Calculated properties

rock-salt PbSe, As at the Pb position (As_Pb) by HSE06 hybrid DFT => As–Se nearest-neighbour bond length for charge +1 2.45 Å, off-center distance of the As dopant, charge state +1 0.46 Å
ZnMgSe2 (space group P-4m2), As at the Zn position (As_Zn), atomically ordered alloy by DD-RSH-CAM => As–Se nearest-neighbour bond length for charge +3 2.34 Å, off-center distance of the As dopant, charge state +3 0.01 Å, As–Se nearest-neighbour bond length for charge +2 2.47 Å, off-center distance of the As dopant, charge state +2 0.01 Å, As–Se nearest-neighbour bond length for charge +1 2.56 Å, off-center distance of the As dopant, charge state +1 0.02 Å